Simulation summary

According to DFT-LDA, NbS2 (niobium(IV) sulfide) (No. 166) (-1.5% biaxial strain in the (0001) plane) has a volume of 18.0 Å³ per atom. At the r²SCAN+D3(BJ) level, Ti2Hf2SSe7 (No. 156) (-1% biaxial strain in the (0001) plane) (remark: without LO-TO splitting) shows a highest zone-center phonon of 328 cm⁻¹. At the PET-OMAD-S (machine-learned potential) level, ZnCd2MgSSe3 (No. 6) shows a lowest optical phonon at the zone centre (negative if imaginary) of 30.50 cm⁻¹. According to r2SCAN meta-GGA, LaBa2S3 (No. 164) has a density of states within about 0.2 eV of the Fermi level of 0.333 states/eV per atom.